{"compound": "Zr2Cs5Br2F11", "space_group": "C2/m", "method": "r2SCAN", "formation energy per atom [eV/atom]": -3.4}
{"compound": "IrBa3Si3N3", "space_group": "P63/m", "method": "LDA", "formation energy per atom [eV/atom]": -0.6}